Computed values

| formula | functional | remark | shortest Zr-Si distance (centre to ligand) [Å] | longest Zr-Si distance (centre to ligand) [Å] | intrinsic atomic orbital charge on the central Zr [e] | Bader charge on the central Zr [e] | distance between the two central atoms [Å] |
|---|---|---|---|---|---|---|---|
| gaseous [Zr(SiH3)4]2 | PBE0-D3(BJ) | a species has a lower, rearranged form | 2.509 | 2.885 | 0.51 | 1.54 | 2.995 |